Simulation summary

r2SCAN meta-GGA predicts that Zr6ZnTe2 in P-62m has a bulk modulus of 115 GPa.

r2SCAN+U predicts that Na2Fe(SO4)F3 in P21/m has a bulk modulus of 35 GPa.

r2SCAN meta-GGA gives Mn(NO3)2 in Pa-3 a bulk modulus of 35 GPa.

r2SCAN+U+rVV10 gives Nb3MoO8 in Cm a bulk modulus of 168 GPa.

r2SCAN meta-GGA gives PtPb4 in Ccce a bulk modulus of 49 GPa.

DFT-LDA gives Ca2Zn12Al5 in R-3m a bulk modulus of 84 GPa.

r2SCAN meta-GGA gives La2Co3 in Cmce a bulk modulus of 64 GPa.

r2SCAN+U gives Cu15Mg8MnO32 in C2/m a bulk modulus of 88 GPa.

r2SCAN+rVV10 gives CaIn2Se4 in R-3m a bulk modulus of 33 GPa.

r2SCAN meta-GGA predicts that SrNi4O8 in R-3m has a bulk modulus of 103 GPa.

r2SCAN+rVV10 gives Hf2O in P-31m a bulk modulus of 189 GPa.

r2SCAN+rVV10 predicts that Cu2CdSnTe3S in Cm has a bulk modulus of 56 GPa.

r2SCAN meta-GGA predicts that ordered MgSe0.2S0.8 in R-3m has a bulk modulus of 77 GPa.

r2SCAN meta-GGA gives Ra3Y(BO3)3 in R-3 a bulk modulus of 75 GPa.

r2SCAN meta-GGA predicts that Ba3InCrO6 in R-3c has a bulk modulus of 111 GPa.

r2SCAN meta-GGA predicts that yttrium monosilicide in Pnma has a bulk modulus of 93 GPa.